When K2Ge2Br3I3 (Cm) is calculated with HSE06@PBE, the theoretical energy gap is 0.92 eV.
When CCrMoN (P-6m2, no. 187) (at a pressure of 8 GPa) is calculated with DFT-LDA, the theoretical energy gap is 0.00 eV.
When AlAsS2Se2 (P-4, no. 81) (+2% axial strain in the [110] direction) is calculated with PBE+D3(BJ), the theoretical energy gap is 1.20 eV.
We ran GW (G₀W₀@PBE) on O8Si2SnTi (P3, no. 143) and found that its theoretical energy gap is 6.43 eV.